hexagonal Ta<sub>2</sub>AlC(0001)/monoclinic V<sub>2</sub>O<sub>5</sub>(001) interface
functional: r2SCAN+rVV10 with HSE06 band edges
remark: this method failed a lab check: a barrier's change between two metals on one substrate
n-type SBH: 0.23 eV
p-type SBH: 2.60 eV